DFT results

When Fe4RhPt (F-43m) is calculated with DFT (r2SCAN), the unscreened plasma energy of free electrons is 4.87 eV, the lowest plasmon is 20.21 eV, the sunlight absorbed by an opaque piece is 40 %, the daylight through a 10 nm film is 17 % and the mean interband ε2 from 800 to 2500 nm is 31.
We ran r2SCAN+rVV10 on Cs2SnO2 (P212121) and found that its electrons per atom (filled shells, Cs 5p) is 5.9, its band centre from the valence band top (filled shells, Cs 5p) is -8.68 eV, its electrons per atom (filled shells, Sn 5s) is 1.3, its band centre from the valence band top (filled shells, Sn 5s) is -4.88 eV, its electrons per atom (filled shells, Sn 5p) is 1.5 and its band centre from the valence band top (filled shells, Sn 5p) is -2.42 eV.